First-principles data

crystal  space group  case  theory  remark  result
RhSi  Pnma  Ge on Si's site  LAK + defect scattering theory  not checked against measurements; only the initial slope, as a whole at.% may add far less  Δρ0,avg/c in the dilute limit 8.73 μΩ cm per at.%
gaseous OsOCl3  -  name: trichlorooxoosmium  ωB97X-D3(BJ)  -  max. bond angle Cl-Os-O 119 degrees